Computed values

* WTiMoS6 (P3m1): PBEsol (remark: doubtful: it includes the strain energy of another functional's geometry) energy of formation -1.10 eV per atom
* Heusler Zn2AgAu: rSCAN energy of formation -0.15 eV per atom
* SnSi4Ge2C (Cm, monoclinic): BEEF-vdW energy of formation 0.27 eV per atom
* CdSiN2 (I-42d, tetragonal): r²SCAN energy of formation -0.75 eV per atom
* TiYS (P4/nmm, tetragonal): PBEsol energy of formation -1.28 eV per atom
* ordered ZrS0.5SeTe0.5 (Pm, monoclinic): HSE06+D3(BJ) energy of formation -1.48 eV per atom
* Al4RhBaSi2 (P4/mmm, tetragonal): HSE06 energy of formation -0.61 eV per atom
* Ga4N2AsSb (P3m1): PBEsol energy of formation -0.12 eV per atom
* TiCaF5 (C2/c, monoclinic): r2SCAN+rVV10 energy of formation -3.93 eV per atom
* GaIn5N6 (P31m, trigonal): revTPSS (remark: doubtful: it includes the strain energy of another functional's geometry) energy of formation 0.03 eV per atom
* RhSrSi3 (I4mm, tetragonal): PBEsol energy of formation -0.68 eV per atom
* Zn2SiO4 (I-42m, tetragonal): LAK (remark: doubtful: it includes the strain energy of another functional's geometry) energy of formation -2.35 eV per atom [measured: Zn2SiO4 (willemite, R-3): formation enthalpy = -379.8 kcal/mol (298 K)]
* RuAsTe (P21/c): vdW-DF3-opt2 (remark: doubtful: it includes the strain energy of another functional's geometry) energy of formation -0.39 eV per atom
* ordered Sr0.5Ca0.5Ag (Fm-3m, cubic): r2SCAN+SOC energy of formation -0.24 eV per atom
* Cs2AsOF5 (I4mm): vdW-DF-cx energy of formation -2.44 eV per atom
* ordered CaOBr0.75Cl0.25 (Cm, monoclinic): rVV10 energy of formation -2.29 eV per atom
* SnPb4STe4 (R-3m, rhombohedral): PET-OMat-S (machine-learned potential) energy of formation -0.41 eV per atom
* Al3InSc2N6 (P-3m1, trigonal): r²SCAN energy of formation -1.37 eV per atom
* TiTaN2 (Pmma, orthorhombic): mBEEF (remark: doubtful: it includes the strain energy of another functional's geometry) energy of formation -1.20 eV per atom
* AlAuSe2 (I-42d, tetragonal): HSE06 energy of formation -0.60 eV per atom
* V4GaSiC2 (P-6m2): HSE06 energy of formation -0.66 eV per atom
* ScNiAl (P63/mmc): PBEsol energy of formation -0.56 eV per atom
* GaAsO4 (I-4, tetragonal): r²SCAN energy of formation -1.64 eV per atom [measured: GaAsO4 (P3121): formation enthalpy = -240.6 kcal/mol, or -1.739 eV/atom (298 K)]
* PtTiSi (Pnma, orthorhombic): vdW-DF-cx (remark: doubtful: it includes the strain energy of another functional's geometry) energy of formation -1.04 eV per atom